DFT results

GGA-PBEsol predicts that Zn₅S₂SeTe₂ (Cm, monoclinic) ((001)-plane biaxial strain: -1%) has a calculated lowest direct band-gap energy E_dir of 0.975 eV. rVV10 predicts that GeSn₂S₅Se (P3m1, trigonal) has a calculated lowest direct band-gap energy E_dir of 0.661 eV. RS-DDH+SOC gives CaBiS₂Br (C2/m, monoclinic) ((010)-plane biaxial strain: +1%) a calculated lowest direct band-gap energy E_dir of 2.705 eV. GW (G0W0 from HSE06) gives HfSnS4 (I-4) a calculated lowest direct band-gap energy E_dir of 3.498 eV. PBE0 gives CdZnTe₂ (Pmc2₁, orthorhombic) (shear strain of +1.5% between the [100] and [001] directions) a calculated lowest direct band-gap energy E_dir of 2.461 eV. DD-PBE0 gives Ag₂InGaSe₂Te₂ (C2, monoclinic) ((001)-plane biaxial strain: +1%) a calculated lowest direct band-gap energy E_dir of 0.848 eV. GGA-PBEsol predicts that AcHgO6I (P312) (+1% biaxial strain in the (10-10) plane) has a calculated lowest direct band-gap energy E_dir of 1.504 eV. GGA-PBEsol predicts that Ge₄SnSSe₄ (R3m, rhombohedral) (under uniaxial strain of +2.25% in the [11̄00] direction) has a calculated lowest direct band-gap energy E_dir of 0.411 eV. GGA-PBEsol gives RbCu₃SSe (P3m1, trigonal) a calculated lowest direct band-gap energy E_dir of 1.479 eV. r²SCAN gives Cd₄ZnS₅ (I4̄m2, tetragonal) a calculated lowest direct band-gap energy E_dir of 1.661 eV. HSE predicts that InTaO₄ (Cmmm, orthorhombic) (shear strain of +3% between the [010] and [100] directions) has a calculated lowest direct band-gap energy E_dir of 4.157 eV. DD-r²SCANH+SOC gives CdZn₄SeTe₄ (Imm2, orthorhombic) a calculated lowest direct band-gap energy E_dir of 1.992 eV. evGW@r²SCAN gives BaAg2SnS4 (I222) a calculated lowest direct band-gap energy E_dir of 2.571 eV. DD-PBE0 gives β-KrF₂ (P4₂/mnm, tetragonal) (2 GPa) a calculated lowest direct band-gap energy E_dir of 7.069 eV. DD-r²SCANH predicts that InGa₄PAs₄ (R3m, rhombohedral) (1 GPa) has a calculated lowest direct band-gap energy E_dir of 1.024 eV. HSE gives CdSiAsP (I2₁2₁2₁, orthorhombic) a calculated lowest direct band-gap energy E_dir of 1.879 eV. TASK gives Li₂CdGeBr₆ (R3, rhombohedral) a calculated lowest direct band-gap energy E_dir of 3.686 eV. GGA-PBEsol gives AlScIn₂N₄ (I4/mmm, tetragonal) (8 GPa) a calculated lowest direct band-gap energy E_dir of 1.923 eV. HSE predicts that CaPb₂WO₆ (C2/m, monoclinic) has a calculated lowest direct band-gap energy E_dir of 3.438 eV. DD-RSH-CAM predicts that cubic ZnSe (under uniaxial strain of +1.5% in the [110] direction) has a calculated lowest direct band-gap energy E_dir of 2.909 eV. When ZnSe (F-43m) is measured, the band gap is 2.7 eV (p-type). SOGGA11-X predicts that Al₂Se₅ (I4/m, tetragonal) has a calculated lowest direct band-gap energy E_dir of 4.111 eV. r²SCANh predicts that AgScSe₂ (I4̄2d, tetragonal) (lattice fixed to that of AgInSe₂) has a calculated lowest direct band-gap energy E_dir of 2.894 eV. HSE gives K2LiOCl (P4/mmm) a calculated lowest direct band-gap energy E_dir of 3.982 eV. HSE predicts that NaHf₂N₃ (P3̄m1, trigonal) (biaxially strained by +1% in the (0001) plane, cell otherwise fixed) has a calculated lowest direct band-gap energy E_dir of 3.657 eV, an E_strained − E_unstrained of 3.964 meV/atom and a ⟨σ∥⟩ (tension positive) of 4.930 GPa.